Calculated properties

r2SCAN+rVV10 predicts that Ti$_3$PdN (I4/mcm, No. 140) has a net transport spin polarization along the majority-spin direction of 0.0 %, a square root of the Fermi-surface average of v_F² of 2.60 10⁵ m/s, a smallest principal value of the plasma frequency tensor of 1.95 eV, a resistivity–mean free path product of 23.1 10⁻¹⁶ Ω m², a ρ$_{0λ}$ along the optimal transport axis of 15.9 10⁻¹⁶ Ω m² and a ρ × λ (worst-case axis) of 29.8 10⁻¹⁶ Ω m².
r2SCAN meta-GGA predicts that LaThPd$_2$P$_2$ (P$\bar{3}$m1, No. 164) has a net transport spin polarization along the majority-spin direction of 0.0 %, a smallest principal value of the plasma frequency tensor of 1.58 eV, a largest principal plasma frequency of 2.72 eV, a resistivity–mean free path product of 26.8 10⁻¹⁶ Ω m², a ρ$_{0λ}$ along the optimal transport axis of 21.9 10⁻¹⁶ Ω m² and a ρ × λ (worst-case axis) of 47.9 10⁻¹⁶ Ω m².